Computed values

ScTa2V (Pmm2, No. 25) / DFT-PBEsol / near-Fermi-level density of states (DOS, window half-width ≈ 0.2 eV) 1.144 states/eV per atom / average band velocity magnitude at EF 2.995 10⁵ m/s
D022 NbPd3 (I4/mmm, No. 139), in the unit cell of NbAl3 / DFT-PBEsol / near-Fermi-level density of states (DOS, window half-width ≈ 0.2 eV) 0.550 states/eV per atom / average band velocity magnitude at EF 4.371 10⁵ m/s
RuCoSi4 (R-3m), at 4 GPa / DFT-PBE / near-Fermi-level density of states (DOS, window half-width ≈ 0.2 eV) 0.350 states/eV per atom
AuBiH4 (Cmmm, No. 65), under an applied pressure of 3 GPa / PBE+D3(BJ) / near-Fermi-level density of states (DOS, window half-width ≈ 0.2 eV) 0.226 states/eV per atom
CuTi (R-3m, No. 166) / DFT-PBE / near-Fermi-level density of states (DOS, window half-width ≈ 0.2 eV) 1.084 states/eV per atom / average band velocity magnitude at EF 3.448 10⁵ m/s
N4RuW3 (P3m1, No. 156) / DFT-PBEsol / near-Fermi-level density of states (DOS, window half-width ≈ 0.2 eV) 0.637 states/eV per atom
CoGeNiSi (Pmc21, No. 26), +5.4% shear deformation between [001] and [100] / DFT (LDA) / near-Fermi-level density of states (DOS, window half-width ≈ 0.2 eV) 0.351 states/eV per atom / strain-induced change in total energy 16.65 meV atom⁻¹ / tangential stress 8.200 GPa
Co3Fe (Pmmm, No. 47) / DFT-PBEsol / near-Fermi-level density of states (DOS, window half-width ≈ 0.2 eV) 1.001 states/eV per atom / average band velocity magnitude at EF 3.047 10⁵ m/s / spin polarisation of the electronic states near the Fermi level -55.64 % / largest on-site spin moment 2.440 μB / isotropically averaged Drude plasma energy 6.322 eV / ρ × λ (directional average) 6.234 10⁻¹⁶ Ω m²
Ni2CuSn (Fm-3m) / DFT-PBEsol / near-Fermi-level density of states (DOS, window half-width ≈ 0.2 eV) 0.540 states/eV per atom / average band velocity magnitude at EF 6.220 10⁵ m/s
Te2Zr (P-3m1, No. 164) / rev-vdW-DF2 / near-Fermi-level density of states (DOS, window half-width ≈ 0.2 eV) 0.330 states/eV per atom / average band velocity magnitude at EF 5.207 10⁵ m/s
hcp Na / DFT-PBE / near-Fermi-level density of states (DOS, window half-width ≈ 0.2 eV) 0.462 states/eV per atom
InBPAs (Pmm2) / DFT-PBE (remark: doubtful) / near-Fermi-level density of states (DOS, window half-width ≈ 0.2 eV) 0.082 states/eV per atom
MnPb (Pm-3m, No. 221) / DFT-PBEsol / near-Fermi-level density of states (DOS, window half-width ≈ 0.2 eV) 1.202 states/eV per atom / spin polarisation of the electronic states near the Fermi level -67.27 % / largest on-site spin moment 3.691 μB
Ni3RuSi4 (Pm, No. 6), biaxial ε∥ = +1%, (001) plane / DFT-PBE / near-Fermi-level density of states (DOS, window half-width ≈ 0.2 eV) 0.238 states/eV per atom / strain-induced change in total energy 2.388 meV atom⁻¹ / mean in-plane stress (negative in compression) 2.964 GPa
NaAgH2O2 (Pm) / DFT-PBEsol / near-Fermi-level density of states (DOS, window half-width ≈ 0.2 eV) 0.053 states/eV per atom
AlCTaZr (P-3m1, No. 164) / DFT (r2SCAN) / near-Fermi-level density of states (DOS, window half-width ≈ 0.2 eV) 0.314 states/eV per atom